Simulation summary

compound & case & method & remark & result \\
\hline
the CsCl-type NiAl(110) / 27.6 O atoms per nm² / CsCl-type NiAl(110) junction & listed from the bottom up, close-packed rows parallel & LDA + Landauer transport & the same calculation in r2SCAN missed its lab check on sharp joins of pure metals; an idealized interface; tunneling, so only an order of magnitude; its magnetic state is unsure; a lower structure may exist & AR 121 fΩ m²; average reflection probability R 99.2 %; Landauer conductance per unit area 0.008216 ×10¹⁵ S/m² \\
Al substituting for Ir at the asymmetric 52.2° grain boundary (3 -4 0)/(2 -11 10) (Σ75) in CsCl-type IrAl & lowest arrangement found, 5.95 antisite atoms per nm² & LAK + Landauer transport & the same calculation in r2SCAN missed its lab check on pure metals' clean boundaries; a lower structure may exist; may not be converged & AR 18.0 fΩ m²; average reflection probability R 83.5 %; Landauer conductance per unit area 0.04640 ×10¹⁵ S/m² \\
asymmetric 51.7° grain boundary (6 -8 5)/(2 0 -1) (Σ25) in CsCl-type RuAl & - & PBEsol + Landauer transport & the same calculation in r2SCAN missed its lab check on pure metals' clean boundaries; a form of nearly equal energy has another resistance & AR 1.36 fΩ m²; mean reflection coefficient for electrons arriving from the (6 -8 5) grain 65.4 %; mean reflection coefficient for electrons arriving from the (2 0 -1) grain 64.4 %; Landauer conductance per unit area 0.4774 ×10¹⁵ S/m² \\
Cu/Cl/Cu sandwich with fcc (001) leads and an Cl coverage of 7 atoms/nm² & sequence from the lowest layer up, close-packed atomic rows parallel to each other & r²SCAN + Landauer transport & this method missed its lab check on sharp joins of pure metals; an idealized interface & AR 3.34 fΩ m²; average reflection probability R 78.8 %; Landauer conductance per unit area 0.2360 ×10¹⁵ S/m² \\
Σ43 (556)[1-10] symmetric tilt grain boundary in bcc Ta & - & r²SCAN + Landauer transport & this method missed its lab check; a lower structure may exist; may depend on the cell's size; may not be converged & AR 1.22 fΩ m²; average reflection probability R 67.7 %; Landauer conductance per unit area 0.5550 ×10¹⁵ S/m² \\
Σ65 (740)[001] symmetric tilt grain boundary in fcc Al & - & LAK + Landauer transport & the same calculation in r2SCAN missed its lab check & AR 0.413 fΩ m²; average reflection probability R 36.1 %; Landauer conductance per unit area 0.8745 ×10¹⁵ S/m² \\
asymmetric 57° grain boundary in hexagonal close-packed ruthenium with boundary planes (6 -1 -5 -9)/(-2 5 -3 -11) & - & r²SCAN + Landauer transport & this method missed its lab check & AR 0.687 fΩ m²; mean reflection coefficient for electrons arriving from the (6 -1 -5 -9) grain 53.9 %; mean reflection coefficient for electrons arriving from the (-2 5 -3 -11) grain 55.2 %; Landauer conductance per unit area 0.7934 ×10¹⁵ S/m² \\
hcp-Ru(0001)/FeB-type-HfSi(010) interface & sequence from the lowest layer up, 12:2 near-coincidence of surface cells, strains within 1.7%, 1° rotation between one crystal's close-packed rows and the next's & r²SCAN + Landauer transport & this method missed its lab check on sharp joins of pure metals; an idealized interface; may not be converged & AR 5.23 fΩ m²; average reflection probability R for electrons incident from the lower Ru side 92.4 %; averaged electron reflection probability from the overlying HfSi side 44.3 %; Landauer conductance per unit area 0.1307 ×10¹⁵ S/m² \\
Σ7 (21-30) twin boundary in WC-type MoP & - & LAK + Landauer transport & the same calculation in r2SCAN missed its lab check on pure metals' clean boundaries & AR 2.79 fΩ m²; average reflection probability R 62.0 %; Landauer conductance per unit area 0.2220 ×10¹⁵ S/m² \\
the Σ67 (972)[-111] symmetric tilt grain boundary in fcc Ir & - & r²SCAN + Landauer transport & this method missed its lab check; may not be converged & AR 0.485 fΩ m²; average reflection probability R 49.4 %; Landauer conductance per unit area 1.019 ×10¹⁵ S/m² \\
planar defect with a translation vector near [0.7 -0.7 0.5] derived from the (1 1 0) anti-phase boundary of shift 1/2[1 -1 1] in RhAl with the CsCl structure & - & PBEsol + Landauer transport & the same calculation in r2SCAN missed its lab check on pure metals' clean boundaries; it slid to another displacement vector as it relaxed & AR 3.31 fΩ m²; average reflection probability R 58.3 %; Landauer conductance per unit area 0.1762 ×10¹⁵ S/m² \\
the fcc Cu(111) / 2.7 O atoms per nm² / hcp Ru(0001) junction & listed from the bottom up, matched at 13:12 surface cells, strained by up to 1.4%, each crystal's close-packed rows turned from the last one's by 16° & PBEsol + Landauer transport & the same calculation in r2SCAN missed its lab check on sharp joins of pure metals; an idealized interface; a lower structure may exist & AR 0.957 fΩ m²; average reflection probability R for electrons incident from the lower Cu side 46.9 %; mean electron reflection probability for incidence from the upper Ru 65.7 %; Landauer conductance per unit area 0.5887 ×10¹⁵ S/m² \\
TiN(111) (B1, N-terminated)/Al(111) (A1) heterojunction & bottom-to-top order, ≤3% strain, close-packed directions aligned & PBEsol + Landauer transport & the same calculation in r2SCAN missed its lab check on sharp joins of pure metals; an idealized interface & AR 1.73 fΩ m²; ⟨R⟩ for electrons incident from the bottom TiN 69.1 %; mean electron reflection probability for incidence from the upper Al 70.7 %; Landauer conductance per unit area 0.4034 ×10¹⁵ S/m² \\
C11b MoSi2(110) / about 10 Å of melt-quenched TaN / C11b MoSi2(110) junction & mean value from 3 small supercells, layers from the bottom up, close-packed rows in parallel & r²SCAN + Landauer transport & this method missed its lab check on sharp joins of pure metals; a learned potential made the glass; sensitive to the cell, as the crystal has few channels & AR 17.5 fΩ m² \\
Σ15 (5-12)[11-2] symmetric tilt grain boundary in fluorite CoSi2 & - & PBEsol + Landauer transport & the same calculation in r2SCAN missed its lab check on pure metals' clean boundaries; a lower structure may exist & AR 1.76 fΩ m²; average reflection probability R 58.8 %; Landauer conductance per unit area 0.3338 ×10¹⁵ S/m² \\
MnP-type NiSi(010) / 4 atomic planes of bcc Ta(110) / bcc W(110) junction & layers given from bottom to top, coincidence supercell of 3:11:12 surface cells, strain ≤ 0.9%, close-packed directions rotated by 7° then 29° from one crystal to the next & LAK + Landauer transport & the same calculation in r2SCAN missed its lab check on sharp joins of pure metals; an idealized interface; a lower structure may exist & AR 3.66 fΩ m²; ⟨R⟩ for electrons incident from the bottom NiSi 65.6 %; mean electron reflection probability for incidence from the upper W 73.4 %; Landauer conductance per unit area 0.1896 ×10¹⁵ S/m² \\
Σ17 (410)[001] symmetric tilt grain boundary in bcc Nb & - & r²SCAN + Landauer transport & this method missed its lab check; may depend on the cell's size & AR 0.537 fΩ m²; average reflection probability R 50.9 %; Landauer conductance per unit area 0.9479 ×10¹⁵ S/m² \\
asymmetric 52.2° grain boundary (3 -4 0)/(2 -11 10) (Σ75) in bcc Mo & - & LAK + Landauer transport & the same calculation in r2SCAN missed its lab check & AR 0.999 fΩ m²; mean reflection coefficient for electrons arriving from the (3 -4 0) grain 53.5 %; mean reflection coefficient for electrons arriving from the (2 -11 10) grain 52.8 %; Landauer conductance per unit area 0.5323 ×10¹⁵ S/m² \\
W (bcc)/RuSi (CsCl prototype) junction with both layers (110)-oriented & sequence from the lowest layer up, 11:6 near-coincidence of surface cells, strains within 2.1%, 9° rotation between one crystal's close-packed rows and the next's & PBEsol + Landauer transport & the same calculation in r2SCAN missed its lab check on sharp joins of pure metals; an idealized interface & AR 4.01 fΩ m²; average reflection probability R for electrons incident from the lower W side 81.6 %; averaged electron reflection probability from the overlying RuSi side 55.7 %; Landauer conductance per unit area 0.1711 ×10¹⁵ S/m² \\
the C11b MoSi2(110) / 4 atomic planes of bcc Mo(110) / C11b MoSi2(110) junction & listed from the bottom up, matched at 4:10:4 surface cells, strained by up to 0.9%, each crystal's close-packed rows turned from the last one's by 4° then 4° & PBEsol + Landauer transport & the same calculation in r2SCAN missed its lab check on sharp joins of pure metals; an idealized interface; sensitive to the cell, as the crystal has few channels & AR 18.7 fΩ m²; average reflection probability R 69.2 %; Landauer conductance per unit area 0.03703 ×10¹⁵ S/m² \\
the bcc W(110) / 4 atomic planes of Mo2N (fcc metal with ordered N in half of its octahedral holes)(001) / bcc W(110) junction & listed from the bottom up, matched at 8:3:8 surface cells, strained by up to 2.7%, each crystal's close-packed rows turned from the last one's by 8° then 8° & LAK + Landauer transport & the same calculation in r2SCAN missed its lab check on sharp joins of pure metals; an idealized interface; a layer is distorted or partly rebuilt & AR 2.98 fΩ m²; average reflection probability R 68.3 %; Landauer conductance per unit area 0.2291 ×10¹⁵ S/m² \\
the fcc Cu(111) / AlNi-terminated Cmmm Ni5Al3(001) junction & listed from the bottom up, matched at 14:3 surface cells, strained by up to 2.5%, close-packed rows parallel & r²SCAN + Landauer transport & this method missed its lab check on sharp joins of pure metals; an idealized interface; it has moments that may be an artifact & AR 1.48 fΩ m²; average reflection probability R for electrons incident from the lower Cu side 67.4 %; averaged electron reflection probability from the overlying Ni5Al3 side 40.9 %; Landauer conductance per unit area 0.3655 ×10¹⁵ S/m² \\
Σ21 (4-21)[11-2] symmetric tilt grain boundary in rock-salt HfN & - & r²SCAN + Landauer transport & this method missed its lab check on pure metals' clean boundaries; may not be converged & AR 1.70 fΩ m²; average reflection probability R 65.9 %; Landauer conductance per unit area 0.3879 ×10¹⁵ S/m² \\
bcc Mo(110)/4-atomic-layer hcp Ti(0001)/bcc Mo(110) sandwich & bottom-to-top order, commensurate at 15:14:15 surface unit cells, ≤0.9% strain, close-packed directions aligned & r²SCAN + Landauer transport & this method missed its lab check on sharp joins of pure metals; an idealized interface & AR 2.58 fΩ m²; average reflection probability R 74.8 %; Landauer conductance per unit area 0.2898 ×10¹⁵ S/m² \\